Simulation summary

## combined attack of HF(aq) and H3O⁺(aq) that cleaves the Si–N bond in silicon nitride modeled as the cluster SiF3-NHSiH3, 1 M pre-complexed etchant, +3 explicit H2O, associative route
LC-ωPBE-D3(BJ)/SMD//B3LYP-D4 results
remark: this method missed its lab check
Gibbs free energy of association of the separated reactants into the reactant complex at 25 °C: 25.8 kJ mol⁻¹
ΔG(INT1, adduct) at 25 °C relative to separated reactants: 28.3 kJ mol⁻¹
Gibbs free energy change from the separated reactants to the second intermediate, an adduct, at 25 °C: -26.0 kJ mol⁻¹

## reaction of H3PO4 with Ga(OH)2(H2O)–OGa(OH)2(H2O) (model compound for Ga2O3) that cleaves the Ga–O linkage in aqueous solution, with 3 extra explicit water molecules and 1 M etchant, route where the new group first attaches to the metal
ωB97M-V/C-PCM//B3LYP-D4 results
remark: this method missed its lab check; includes the metal's uptake of water; the metal may hold too few waters; forms with a further bridge, which can be much lower, were left out
Gibbs free energy of association of the separated reactants into the reactant complex at 25 °C: -4.2 kJ mol⁻¹
ΔG_TS1 relative to the sum of the isolated reactants (Ga–O bond making, T = 25 °C): 2.6 kJ mol⁻¹
ΔG of the intermediate vs. separated reactants (bond intact, new ligand other than H2O on the metal, 25 °C): -55.0 kJ mol⁻¹
ΔG of TS2 vs. separated reactants (Ga–O cleavage, 25 °C): -10.2 kJ mol⁻¹
Gibbs free energy of the product complex relative to the separated reactants at 25 °C: -30.8 kJ mol⁻¹

## reaction of H3PO4 with Ga(OH)2(H2O)–SbH2 (model compound for GaSb) that cleaves the Ga–Sb linkage in aqueous solution, with 3 extra explicit water molecules and 1 M etchant, route where the new group first attaches to the metal
ωB97M-V/SMD//B3LYP-D4 results
remark: this method missed its lab check; includes the metal's uptake of water; the metal may hold too few waters
Gibbs free energy of association of the separated reactants into the reactant complex at 25 °C: -20.8 kJ mol⁻¹
ΔG_TS1 relative to the sum of the isolated reactants (Ga–O bond making, T = 25 °C): 10.0 kJ mol⁻¹
free-energy difference at 25 °C (first intermediate, with the bond intact and a non-water entering group attached to the metal, minus separated reactants): -28.9 kJ mol⁻¹
G_rel of the 2nd TS (2 H transfers, T = 25 °C, zero at isolated reactants): 62.5 kJ mol⁻¹
G_rel of intermediate 2 after coordination of a new non-water ligand to the metal and before bond cleavage (25 °C, reference: separated reactants): 22.8 kJ mol⁻¹
ΔG‡ for Ga-Sb bond cleavage via TS3 measured from the separated reactants at 25 °C: 35.8 kJ mol⁻¹

## the aqueous cleavage of the Ti-N bond of Ti(OH)3-NHTi(OH)3 (a cluster model of the oxidised surface of a nitride of Ti) by acetic acid, 3 further explicit waters, etchant at 1 mol/L, a path on which the metal first binds the new group
ωB97M-V/C-PCM//B3LYP-D4 results
remark: this method missed its lab check; includes the metal's uptake of water; the metal may hold too few waters; forms with a further bridge, which can be much lower, were left out
Gibbs free energy of association of the separated reactants into the reactant complex at 25 °C: -22.8 kJ mol⁻¹
ΔG_TS1 relative to the sum of the isolated reactants (Ti–O bond making, T = 25 °C): -6.1 kJ mol⁻¹
ΔG of the intermediate vs. separated reactants (bond intact, new ligand other than H2O on the metal, 25 °C): -22.8 kJ mol⁻¹
ΔG of TS2 vs. separated reactants (Ti–N cleavage, 25 °C): -23.0 kJ mol⁻¹
Gibbs free energy of the product complex relative to the separated reactants at 25 °C: -75.5 kJ mol⁻¹

## aqueous cleavage of the Si-C bond of Si(OH)2-CH2 in the ring Si(OH)2CH2(SiH2CH2)2 (a cluster model of SiC or SiCO) by F⁻, 3 extra explicit H2O, [etchant] = 1 M, associative pathway
ωB97M-V/SMD//B3LYP-D4 results
remark: this method missed its lab check
Gibbs free energy of association of the separated reactants into the reactant complex at 25 °C: 24.1 kJ mol⁻¹
ΔG_TS1 relative to the sum of the isolated reactants (Si–F bond making, T = 25 °C): 66.6 kJ mol⁻¹
Gibbs free energy change for forming the intermediate adduct from the separated reactants at 25 °C: 58.2 kJ mol⁻¹
relative free energy of TS2 at 25 °C (Si-C cleavage and H transfer, separated reactants taken as zero): 145.1 kJ mol⁻¹
Gibbs free energy of the product complex relative to the separated reactants at 25 °C: -50.8 kJ mol⁻¹

## aqueous cleavage of the Si-O bond of Si(OH)2-O in the ring Si(OH)2O(Si(OH)2O)2 (a cluster model of strained SiO2) by HF with H3O⁺, 1 M pre-complexed etchant, +3 explicit H2O, associative route
LC-ωPBE-D3(BJ)/SMD//B3LYP-D4 results
remark: this method missed its lab check
Gibbs free energy of association of the separated reactants into the reactant complex at 25 °C: 19.2 kJ mol⁻¹
ΔG_TS1 referenced to the separate reactants (Si–F bond making and H transfer, T = 25 °C): 53.5 kJ mol⁻¹
ΔG(INT1, adduct) at 25 °C relative to separated reactants: 37.3 kJ mol⁻¹
Gibbs free energy change from the separated reactants to the second intermediate, an adduct, at 25 °C: 42.9 kJ mol⁻¹
ΔG‡ for Si-O bond cleavage via TS3 measured from the separated reactants at 25 °C: 43.9 kJ mol⁻¹
Gibbs free energy of the product complex relative to the separated reactants at 25 °C: 6.1 kJ mol⁻¹

## HF-induced gallium–oxygen bond cleavage in [Ga(OH)3–OSi(OH)3]⁻ (a molecular model of gallium silicate) in aqueous medium, with 3 extra explicit water molecules and 1 M etchant, route where the new group first attaches to the metal
LC-ωPBE-D3(BJ)/SMD//B3LYP-D4 results
remark: this method missed its lab check; includes the metal's uptake of water; the metal may hold too few waters; forms with a further bridge, which can be much lower, were left out
Gibbs free energy of association of the separated reactants into the reactant complex at 25 °C: -6.2 kJ mol⁻¹
ΔG_TS1 relative to the sum of the isolated reactants (Ga–F bond making, T = 25 °C): 23.2 kJ mol⁻¹
free-energy difference at 25 °C (first intermediate, with the bond intact and a non-water entering group attached to the metal, minus separated reactants): -21.4 kJ mol⁻¹
G_rel of the 2nd TS (2 H transfers, T = 25 °C, zero at isolated reactants): 35.6 kJ mol⁻¹
G_rel of intermediate 2 after coordination of a new non-water ligand to the metal and before bond cleavage (25 °C, reference: separated reactants): 9.9 kJ mol⁻¹
Gibbs free energy of the product complex relative to the separated reactants at 25 °C: -6.5 kJ mol⁻¹

## F⁻-assisted Si–O hydrolysis step in the aqueous etching of SiO2 (modeled by the SiF3-OSiH3 cluster), 3 extra explicit H2O, [etchant] = 1 M, associative pathway
LC-ωPBE-D3(BJ)/SMD//B3LYP-D4 results
remark: this method missed its lab check
Gibbs free energy of association of the separated reactants into the reactant complex at 25 °C: 34.5 kJ mol⁻¹
ΔG(INT1, adduct) at 25 °C relative to separated reactants: -29.4 kJ mol⁻¹
Gibbs free energy change ΔG on going from the separated reactants to the second TS (Si–O bond formation) at 25 °C: -11.1 kJ mol⁻¹
Gibbs free energy change from the separated reactants to the second intermediate, an adduct, at 25 °C: -30.3 kJ mol⁻¹
G_rel of the 3rd intermediate (adduct, T = 25 °C, zero at isolated reactants): 3.6 kJ mol⁻¹
Gibbs free energy of TS4 (Si–F cleavage and H transfer) relative to the separated reactants at 25 °C: 23.9 kJ mol⁻¹

## aqueous cleavage of the Ge-H bond of GeH(GeH3)2-H (a cluster model of germanium) by F⁻ with NH4⁺, 3 extra explicit H2O, [preassociated etchant] = 1 M, direct route, no adduct
ωB97M-V/C-PCM//B3LYP-D4 results
remark: this method missed its lab check
Gibbs free energy of association of the separated reactants into the reactant complex at 25 °C: 47.6 kJ mol⁻¹
transition-state Gibbs energy with respect to the separated reactants at 25 °C (Ge-F bond forming, Ge-H bond breaking, hydrogen transfer): 163.6 kJ mol⁻¹
Gibbs free energy of the product complex relative to the separated reactants at 25 °C: 41.4 kJ mol⁻¹

## aqueous cleavage of the Hf-O bond of Hf(OH)3-OAl(OH)2(H2O) (a cluster model of doped or mixed HfO2) by HCl, explicit solvation by 3 extra waters, 1 molar etchant in preassociated form, bond from metal to entering group formed first
ωB97M-V/SMD//B3LYP-D4 results
remark: this method missed its lab check; includes the metal's uptake of water; the metal may hold too few waters; forms with a further bridge, which can be much lower, were left out
Gibbs free energy of association of the separated reactants into the reactant complex at 25 °C: -103.6 kJ mol⁻¹
ΔG_TS1 relative to the sum of the isolated reactants (Hf–Cl bond making, T = 25 °C): -72.9 kJ mol⁻¹
ΔG of the intermediate vs. separated reactants (bond intact, new ligand other than H2O on the metal, 25 °C): -110.3 kJ mol⁻¹
ΔG of TS2 vs. separated reactants (Hf–O cleavage, 25 °C): -53.8 kJ mol⁻¹
Gibbs free energy of the product complex relative to the separated reactants at 25 °C: -99.1 kJ mol⁻¹

## reaction of the SiO2 model cluster Si(OH)2F-OSiH3 with two molecules of HF in water that breaks the Si–O bond, 1 M pre-complexed etchant, +3 explicit H2O, associative route
LC-ωPBE-D3(BJ)/SMD//B3LYP-D4 results
remark: this method missed its lab check
Gibbs free energy of association of the separated reactants into the reactant complex at 25 °C: 19.3 kJ mol⁻¹
free energy of TS1 with respect to the isolated reactants at 25 °C (Si–F formation with 4 H transfers): 47.5 kJ mol⁻¹
ΔG(INT1, adduct) at 25 °C relative to separated reactants: 21.9 kJ mol⁻¹
G_rel of the 2nd TS (2 H transfers, T = 25 °C, zero at isolated reactants): 22.2 kJ mol⁻¹
Gibbs free energy change from the separated reactants to the second intermediate, an adduct, at 25 °C: 24.8 kJ mol⁻¹
Gibbs free energy change from the isolated reactants to the third transition state (coupled Si-O cleavage and H transfer) at 25 °C: 52.2 kJ mol⁻¹

## reaction of H3PO4 with Ti(OH)3–OTi(OH)3 (model compound for TiO2) that cleaves the Ti–O linkage in aqueous solution, with 3 extra explicit water molecules and 1 M etchant, route where the new group first attaches to the metal
PBE0-D3(BJ)/SMD//B3LYP-D4 results
remark: this method missed its lab check; includes the metal's uptake of water; the metal may hold too few waters; forms with a further bridge, which can be much lower, were left out
Gibbs free energy of association of the separated reactants into the reactant complex at 25 °C: -12.4 kJ mol⁻¹
ΔG_TS1 relative to the sum of the isolated reactants (Ti–O bond making, T = 25 °C): -0.1 kJ mol⁻¹
free-energy difference at 25 °C (first intermediate, with the bond intact and a non-water entering group attached to the metal, minus separated reactants): -24.3 kJ mol⁻¹
Gibbs free energy change ΔG on going from the separated reactants to the second TS (Ti–O bond formation) at 25 °C: -9.0 kJ mol⁻¹
G_rel of intermediate 2 after coordination of a new non-water ligand to the metal and before bond cleavage (25 °C, reference: separated reactants): -29.8 kJ mol⁻¹
free energy of the third activated complex (H transfer) relative to the sum of the individual reactant free energies at 25 °C: 3.0 kJ mol⁻¹

## aqueous reaction of H2SO4 with Si(NH2)2(OH)–NHSiH3 (a molecular model of silicon nitride) to cleave the Si–N linkage, 1 M pre-complexed etchant, +3 explicit H2O, associative route
PBE0-D3(BJ)/SMD//B3LYP-D4 results
remark: this method missed its lab check
Gibbs free energy of association of the separated reactants into the reactant complex at 25 °C: -39.4 kJ mol⁻¹
ΔG_TS1 referenced to the separate reactants (Si–O bond making and H transfer, T = 25 °C): -24.0 kJ mol⁻¹
ΔG(INT1, adduct) at 25 °C relative to separated reactants: -80.8 kJ mol⁻¹
Gibbs free energy change ΔG on going from the separated reactants to the second TS (Si–O bond formation) at 25 °C: -50.0 kJ mol⁻¹
Gibbs free energy change from the separated reactants to the second intermediate, an adduct, at 25 °C: -65.1 kJ mol⁻¹
Gibbs free energy change from the isolated reactants to the third transition state (coupled Si-O cleavage and H transfer) at 25 °C: -55.3 kJ mol⁻¹

## aqueous SiH2(SiH3)-SiH3 + H2O reaction assisted by HF (Si–Si cleavage in a cluster model of silicon), adduct-free direct pathway, 1 M etchant, 3 added explicit waters
PBE0-D3(BJ)/SMD//B3LYP-D4 results
remark: this method missed its lab check
Gibbs free energy of association of the separated reactants into the reactant complex at 25 °C: 29.9 kJ mol⁻¹
ΔGTS vs. isolated reactants (Si–O formation + Si–Si scission + 4 H transfers, T = 25 °C): 142.7 kJ mol⁻¹
Gibbs free energy of the product complex relative to the separated reactants at 25 °C: -18.3 kJ mol⁻¹

## hydrolysis of Si(OH)F2–OSiH3 (a cluster mimicking SiO2) at the Si–O bond promoted by NH3(aq), 3 extra explicit H2O, [etchant] = 1 M, associative pathway
ωB97M-V/C-PCM//B3LYP-D4 results
remark: this method missed its lab check
Gibbs free energy of association of the separated reactants into the reactant complex at 25 °C: -1.2 kJ mol⁻¹
ΔG_TS1 referenced to the separate reactants (Si–O bond making and H transfer, T = 25 °C): 34.5 kJ mol⁻¹
Gibbs free energy change for forming the intermediate adduct from the separated reactants at 25 °C: -16.2 kJ mol⁻¹
ΔG of TS2 vs. separated reactants (Si–O cleavage, 25 °C): 42.4 kJ mol⁻¹
Gibbs free energy of the product complex relative to the separated reactants at 25 °C: 12.1 kJ mol⁻¹

## aqueous oxidation of the Si-H bond of Si(SiH3)(CH3)(OH)-H (a cluster model of silicon with carbon) by H2O2, stepwise oxidation mechanism, 3 additional explicit waters, etchant concentration 1 mol/L
ωB97M-V/SMD//B3LYP-D4 results
remark: this method missed its lab check
Gibbs free energy of association of the separated reactants into the reactant complex at 25 °C: 24.7 kJ mol⁻¹
Gibbs free energy change for forming the intermediate adduct from the separated reactants at 25 °C: 93.6 kJ mol⁻¹
second transition-state free energy at 25 °C for oxygen–hydrogen bond formation with hydrogen transfer and cleavage of the Si–H and O–O bonds, referenced to infinitely separated reactants: 121.1 kJ mol⁻¹
Gibbs free energy of the product complex relative to the separated reactants at 25 °C: -427.5 kJ mol⁻¹